Calculated properties

crystal; case; functional; remark; incorporation energy of N with μ_N = E(NH3) − 3/2 E(H2) (gas-phase molecules, negative when exothermic) [eV]; energy relative to the adsorbed state N* [eV]
subsurface N interstitial in Ru(10-11); areal nitrogen concentration 1.5 nm⁻², lowest-energy configuration with the atom in the first 2.15 Å below the surface; r2SCAN+rVV10 on rescaled rev-vdW-DF2 geometries; the same calculation in rev-vdW-DF2 missed its lab check on pure metals; 1.89; 2.19